Formula	Case	Method	Remark	min E_seg vs. substitutional solute in bulk NiSi (E_seg < 0: segregation favored) [eV]
P substitution for Ni at the (011) TB in MnP-type NiSi	area per solute atom of 0.66 nm²	GGA-PBEsol	not checked against measurements	-0.42